According to r²SCAN+D3(BJ), a neutral Li vacancy in tetragonal LiCuAl<sub>2</sub>Se<sub>4</sub> (lithium copper aluminum selenide) (space group I-4) (64-atom supercell) (remark: doubtful: the moment doesn't fit the electron count, so bands are partly filled on this k-mesh) has a net spin moment of the cell of 0.751 μB and a largest spin moment on one atom of 0.081 μB. At the r²SCAN level, Br substituting for S in CuBSSe (space group Cc) (1 in 10) shows a lattice constant a of 7.345 Å, a lattice constant b of 7.296 Å, a lattice constant c of 5.943 Å, a mean distance from the doped site to its 2 nearest neighbours of 2.274 Å and a change in volume per atom of 2.075 %. At the r²SCAN level, Hf substituting for Sc (site 1 of 2) in YSc4AlN6 (space group C2/m) (1 in 16) shows a lattice constant a of 10.04 Å, a lattice constant b of 4.548 Å, a lattice constant c of 6.381 Å, a mean distance from the doped site to its 6 nearest neighbours of 2.237 Å and a change in volume per atom of -0.060 %. At the r²SCAN level, the (100) facet of monoclinic ScAlGe (scandium aluminum germanide) (space group C2/m) (16.4 Å thick film) shows a work function of 3.47 eV. At the HSE level, AlIn2B3P3Sb3 (space group P31m) shows a formation energy of 0.00 eV per atom. According to rVV10, a neutral Cu interstitial in MnS2O6F2 (space group P-3) (33-atom cell) has a net spin moment of the cell of 14 μB and a largest spin moment on one atom of 4.256 μB. According to HSE, rhombohedral Ba-Ca-Mg-In compound BaCa<sub>2</sub>Mg<sub>2</sub>In<sub>2</sub> (space group R-3m) (remark: doubtful: it includes the strain energy of another functional's geometry) has a formation energy of -0.34 eV per atom. At the SevenNet-l3i5 (machine-learned potential) level, a neutral P vacancy (site 4 of 4) in rhombohedral Cu<sub>4</sub>GaP<sub>10</sub> (copper gallium phosphide) (space group R3m) (supercell size: 30 atoms, reference: pure elements) shows a formation energy of 1.15 eV. According to HISS, the (111) surface of Rb2ZrBr6 (space group Fm-3m) (18.4 Å film) has a calculated band gap of 4.51 eV. At the BEEF-vdW level, the (010) monoclinic ordered MoP<sub>1.5</sub>As<sub>0.5</sub> surface (space group Cm) (6.3 Å thick film) shows a calculated band gap of 0.00 eV. According to HSE, a Mn-on-Mg substitution (next to 4 In and 8 Mg) in tetragonal ordered Mg<sub>3</sub>In<sub>0.5</sub>Al<sub>0.5</sub> (space group P4/mmm) (site fraction 1/24) has a substitution energy of 0.27 eV. According to MACE-MPA-0 (machine-learned potential), monoclinic Co-Pt-Mn compound Co<sub>2</sub>Pt<sub>3</sub>Mn<sub>4</sub> (space group C2/m) has a formation energy of -0.13 eV per atom. At the r²SCAN level, a (001)-oriented slab of IrNiO<sub>4</sub> (iridium nickel oxide) (roughly 10 angstroms thick, using the ordered phase's crystallographic axes) shows a net magnetic moment of 0.16 μB per atom. According to PET-OMat-S (machine-learned potential), triclinic Hf<sub>4</sub>Co<sub>2</sub>SnSb (hafnium cobalt tin antimonide) (space group P-1) has a volume of 19.6 Å³ per atom. According to GGA-PBEsol, the (100) orthorhombic Sn<sub>2</sub>Ge<sub>3</sub>SeTe<sub>4</sub> surface (space group Imm2) (8.4 Å thick film) has an ionization potential of 4.40 eV. According to r²SCAN+rVV10, a neutral Sc antisite on the Zn site (site 2 of 3) in orthorhombic Sc<sub>6</sub>Zn<sub>5</sub>Si (scandium zinc silicide) (space group Cmmm) (supercell size: 36 atoms, reference: pure elements) has a formation energy of 1.64 eV.